We ran hybrid DFT (HSE06) on a Li–H defect pair (Li_Zn–H_i) in ZnGaInO4 [P2/m, #10] (Ga and Zn ordered in rows, charge +1, spin 1/2, about C1 symmetry, nucleus: Ga with 5 O at 1.85 to 2.11 Å, 1.97 Å from the atom with the most spin) (remark: the isotropic part lacks core polarization) and found that its isotropic hf interaction constant a of ⁶⁹Ga is -62.4 MHz and its anisotropic part (A∥ − a_iso)/2 of the ⁶⁹Ga hyperfine interaction is -1.04 MHz.